Computed values

formula; space group; case; theory; remark; result
La7Pd3; P63mc; r2SCAN structure; HSE06; -; mean Fermi velocity 2.40 ×10⁵ m/s
(Zn, Ti) co-doped layered hexagonal AlN with 25% Zn and 25% Ti on the cation sites, layers held flat; -; σ = 0, single SQS configuration, Al24Zn12Ti12N48; r2SCAN; the same calculation in HSE06 missed its lab check; theoretical band gap (counting any defect levels) 0.7 eV
the gas-phase reaction Al(N(CH3)2)I2 → AlHI2 + CH3NCH2; -; -; r²SCAN-D4//PBE0-D3(BJ); not checked against measurements; reaction enthalpy at 298 K 190.0 kJ/mol
clean TiN(100) surface; -; "reaction RuCp2 → C10H9Ru* + H* (by C-H scission, on the surface's metal atoms; RuCp2 = bis(cyclopentadienyl)ruthenium) at a full inhibitor layer of 3-hexyne (bound by hexyne → C6H9* + ½ H2; 2.8 per nm²), supercell area 1.78 nm², p_gas = 10 Pa"; transition-state theory on r²SCAN+rVV10; "not checked against measurements; a higher saddle may lie on the way; an unconfirmed saddle; its electronic state is in doubt; with estimated vibrations"; "Arrhenius activation energy of the reaction from the adsorbed state (250 °C) 2.73 eV; log10 of the prefactor of the reaction from the adsorbed state in s⁻¹ (250 °C) 12.8; log10 of the rate constant of the reaction from the adsorbed state in s⁻¹ (250 °C) -13.6"
a 6-atom Nb cluster on monolayer h-BN; -; lowest form found, unreacted with the surface; PBEsol; "the same calculation in r2SCAN+rVV10 missed its lab check; the program warned about an electronic state"; binding energy per atom against free atoms (positive if bound) 5.01 eV
gas-phase reaction GaMe2(OMe) → GaMe(OMe) + Me; -; -; a collision-limit estimate on PBE0-D3(BJ); not checked against measurements; "log10 of an upper bound on the high-pressure rate constant in s⁻¹ (200 °C) -15.2; log10 of an upper bound on the high-pressure rate constant in s⁻¹ (300 °C) -9.4; log10 of an upper bound on the high-pressure rate constant in s⁻¹ (400 °C) -5.3"
gas-phase dissociative electron attachment e⁻ + AlMe2(SiMe3) → AlMe2 + SiMe3⁻; -; -; r²SCAN-D4//ωB97X-D3(BJ); not checked against measurements; thermochemical threshold energy at 0 K 2.01 eV
MoO2Cl2 adsorption on clean Ia-3 Y2O3(111); -; undissociated, 0.52 molecules/nm²; r²SCAN+rVV10; "partly dissociated, with a bond stretched by over 18%; at best metastable, as a reacted form is lower in r2SCAN+rVV10"; "shortest bond from adsorbate Cl to surface Y 2.77 Å; shortest bond from adsorbate O to surface Y 2.38 Å; shortest bond from adsorbate Mo to surface O 1.84 Å; largest change in Mo-Cl bond length on adsorption 0.422 Å; largest change in Mo-O bond length on adsorption 0.070 Å"
hydrogenated amorphous silicon carbonitride (a-SiCN:H, 39 at.% H, Si36N22C28H54 cell); -; reaction Si-C + HF → Si-F + H-C of one molecule with one Si-C bond, one bond selected for low ETS, r = 1.92 Å, θ(Si–C–X) = 93°/102°/146°, nearest neighbors of attacked Si: 2 N and 2 C, of leaving C: 1 H and 3 Si; r²SCAN+rVV10; the glass is a bond-switching model; "zero-point correction to the energy of the molecule beside the bond before it reacts (relative to the free gas and the empty glass) 0.05 eV; zero-point correction to the transition-state energy (relative to the free gas and the empty glass) -0.05 eV; zero-point correction to the reaction energy (from the free gas and the empty glass) 0.14 eV"
F-doped silicon oxide (SiOF) with 7 at.% F (amorphous Si36F8O68 model); -; one N2 molecule, min.-energy site, 1 cell, d(center–nearest atom) = 3.18 Å in pristine glass, min. contact d(N···O) = 3.00 Å; PBE0-D3(BJ) on r²SCAN+rVV10 geometries; "not checked against measurements; the glass is a bond-switching model"; solution energy (from the free gas, negative if bound) -0.27 eV
the gas-phase reaction RuO3 → RuO + O2; -; -; r²SCAN-D4//PBE0-D3(BJ); "the same calculation in ωB97M-V missed its lab check on main-group barriers; the saddle lies below the separated products; the program warned about an electronic state; the products need a change of spin"; activation enthalpy at 298 K (one step) 311.6 kJ/mol
the reaction MoNF3* → MoF3* + N* on Mo/N-terminated β-Mo2N(001); -; -; harmonic transition-state theory on RPBE//rev-vdW-DF2; -; "log10 of the forward rate constant in s⁻¹ (200 °C) -7.7; log10 of the forward rate constant in s⁻¹ (300 °C) -3.9; log10 of the forward rate constant in s⁻¹ (400 °C) -1.2; log10 of the backward rate constant in s⁻¹ (300 °C, per site at unit coverages) 0.2"